Computed values

According to DD-r2SCAN, an interstitial molybdenum atom (Moᵢ) in monoclinic hafnium oxide (space group P2₁/c, monoclinic) (spin state with total moment 2 μB for defect charge +4 and 1 μB for defect charge +3) (remark: the spin is unsure; an unsure charge correction; the host also self-traps holes; such values missed their lab check) has a photon energy of vertical emission on hole capture at charge +3, if radiative of 1.56 eV and a vertical photoionization energy for hole emission from charge state +4 of 3.31 eV.

At the ωB97M-V/SMD//B3LYP-D4 level, the third transition state in the aqueous cleavage of the Ge-F bond of [GeF4-F]⁻ by water (3 further explicit waters, in pure water, associative path; at this point: Ge-F breaks and H transfer) shows a Wiberg bond index (WBI) for the Ge-F bond to the departing group of 0.06, an IAO atomic charge at the Ge centre of 1.89 e and a leaving F atom charge (IAO) of -0.58 e.

According to rev-vdW-DF2, single rhenium adatom on suspended monolayer NbS₂ (1H polytype) without defects (at its landing site) has a m_Hirshfeld(Re) of 0.00 Bohr magnetons and a total magnetic moment of 0 Bohr magnetons.

According to HSE06 hybrid DFT, a phosphorus-for-nitrogen substitution (P_{N}) in gallium nitride (charge-state-specific ground-state geometry) (remark: not checked against measurements) has a V_rel (q = +1, E_F = VBM) of 14.6 Å3, a relaxation volume in charge state +1 with the Fermi level at the conduction band minimum of 20.7 Å3, a rate of change of the formation energy with equibiaxial tensile strain in (001), charge +1, Fermi level at the top of the valence band of -253 meV/%, a dE_f/dε for uniaxial stress ∥ [100] (ε > 0 in tension, q = +1, E_F = E_VBM, min. over orientations) of -109 meV/% and a maximum strain derivative of the defect formation energy over orientations, uniaxial tension along [100], charge state +1, Fermi level at the VBM of -40 meV/%.

According to transition-state theory on r2SCAN-D4//ωB97M-V, the gas-phase reaction SnH2 → Sn + H2 (remark: not checked against measurements; the products need a change of spin) has a common logarithm of the unimolecular rate coefficient in the high-pressure limit (s⁻¹), 200 °C of 0.6, a common logarithm of the unimolecular rate coefficient in the high-pressure limit (s⁻¹), 300 °C of 2.8 and a common logarithm of the unimolecular rate coefficient in the high-pressure limit (s⁻¹), 400 °C of 4.3.

At the r2SCAN meta-GGA level, N on P's site next to interstitial H in zinc-blende GaP (space group F-43m) (in its lowest form at each charge) (remark: not checked against measurements) shows a relaxation volume in charge state 0 of -6.5 Å3, a slope of the defect formation energy versus biaxial strain in the (001) plane (tensile positive) for charge state 0 of 41 meV/%, a dE_f/dε for uniaxial stress ∥ [110] (ε > 0 in tension, q = 0, min. over orientations) of -28 meV/% and a highest slope of formation energy vs. tensile strain among defect orientations, uniaxial stress along [110], charge 0 of 68 meV/%.

According to ωB97M-V//ωB97X-D3(BJ), the gas-phase dissociation SiMe3(NiPr2)⁺ → SiMe3 + NiPr2⁺ (rearranged) (remark: not checked against measurements) has a reaction energy for dissociation at 0 K of 1.87 eV.

According to HSE06 on r2SCAN geometries, an O atom (bonded to 4 In at 2.20 to 2.36 Å) in amorphous mixed oxide of indium, gallium and zinc in the atomic proportions 2:1:2 (quenched sample no. 3, free of defects) (remark: such values missed their lab check; a learned potential made the glass) has a NQCC C_Q for ¹⁷O of -2.62 MHz.

At the r2SCAN+rVV10 level, an isolated slab with 5 metal-atom layers built from bulk P42/nmc Hf₀.₅Zr₀.₅O₂ in the (101) orientation (indexed on a 3.6 × 3.6 × 5.2 Å cell, Hf and Zr in alternate planes, with 1 × (3 O replaced by 2 N) on each face per 45 Å² cell) (remark: the same calculation in HSE06 missed its lab check; it may have no barrier to the lower form; only metastable; the k-mesh can miss a band edge) shows an E_vac − E_VBM(bulk) on the side with the higher vacuum level of 7.84 eV and a bulk-referenced ionization potential on the side with the lower vacuum level of 7.49 eV.

According to r2SCAN+rVV10, tetragonal HfO₂:Gd,Ta (P42/nmc, 6.25% Gd and 6.25% Ta relative to all cations) (zero stress, one Hf₂₈Gd₂Ta₂O₆₄ special quasirandom structure (SQS)) (remark: the tetragonal cell is distorted, and is tetragonal only on average) has a theoretical density of 10.387 g/cm^3 and an ω_eff of the polar phonons of 204 cm⁻¹.

At the RPBE at r2SCAN's lattice level, interstitial silicon (Siᵢ) in silicon (charge +2, Td symmetry, atom: the defect's Si, with 10 Si as neighbours) shows an Einstein frequency along the stiffest axis (all other atoms fixed, 64-site supercell, single k-point) of 244 cm⁻¹.

At the GGA-PBEsol level, a single W adatom on 1 ML pseudomorphic Ag/Mo(110) (remark: the same calculation in r2SCAN+rVV10 missed its lab check on metal adatoms; the clean slab's structure differs between functionals; the added element's arrangement is assumed) shows an E_ads (vs. isolated atom, negative = bound) of -3.211 eV.

According to RPBE, pentatungsten trisilicide (space group I4/mcm, tetragonal) (remark: not checked against measurements) has an electron-phonon coupling strength λ of 0.613, a transport electron-phonon coupling constant λ_tr along a of 0.588, a transport electron-phonon coupling constant λ_tr along c of 0.628 and a logarithmic mean phonon energy, ω_log of 15.3 meV.

At the HSE06 on r2SCAN geometries level, Cu substituting for Si at the 90° Si-core basal Shockley partial in silicon carbide (space group P6₃mc, hexagonal) (4H polytype, Burgers vector 1/3⟨1-100⟩, line along ⟨11-20⟩, glide plane (0001), core structure: glide set, with the double-period reconstruction, one defect per 12.3 Å of line) (remark: the same calculation in r2SCAN missed its lab check in Si; the clean core has a lower form, which was corrected for) shows a dislocation binding energy with the Fermi level at the middle of the band gap, positive if attractive, defect charge -1 in the bulk and 0 at the dislocation core of 2.64 eV, a segregation energy to the dislocation for charge state +1, sign chosen so that positive means attraction of 3.85 eV, a segregation energy to the dislocation for charge state 0, sign chosen so that positive means attraction of 2.98 eV, a segregation energy to the dislocation for charge state -1, sign chosen so that positive means attraction of 2.62 eV and a segregation energy to the dislocation for charge state -2, sign chosen so that positive means attraction of 1.71 eV.

At the HSE06//r2SCAN+rVV10 level, the removal of one surface atom as AlBr3(g) on initially bare (101̄0)-oriented AlN after a surface uptake of 6.5 × 10¹⁴ HBr/cm² (0.93 nm² surface cell) (remark: not checked against measurements; an upper bound) shows an energy required for removal at the least strongly held site found, any ligands being taken from the surface of 3.66 eV.

According to HSE06 hybrid DFT, L12 Ir₃Ta (space group Pm3̄m, cubic) (remark: not checked against measurements) has a G/A (ballistic) across (001) of 0.502 ×10¹⁵ S/m², a G/A (ballistic) across (110) of 0.482 ×10¹⁵ S/m², a G/A (ballistic) across (111) of 0.490 ×10¹⁵ S/m² and a ballistic conductance per area, mean over all planes of 0.492 ×10¹⁵ S/m².